At the r2SCAN+rVV10 level, Sc5Bi4Te (110) (space group No. 87) (outermost layer a half-occupied layer of ScTe, subsurface ScBi) shows an outer atoms move out from slab middle (Sc) of -0.35 Å and an outer atoms move out from slab middle (Te) of 0.09 Å.